Simulation summary

With r2SCAN, we obtain for Pt2AgGa in P4/mmm a volume of 15.4 Å³ per atom.
With PET-MAD-S 1.6+D3(BJ) (machine-learned potential), we obtain for Be2PN3 in Cmc21 a volume of 7.7 Å³ per atom.
With PET-OMat-S (machine-learned potential), we obtain for ordered Mo0.25W0.75O3 in P1, no. 1 a volume of 14.2 Å³ per atom.
Calculations on Li3NaK4S2Se2 in Fmm2, no. 42 with r2SCAN yield a volume of 24.1 Å³ per atom.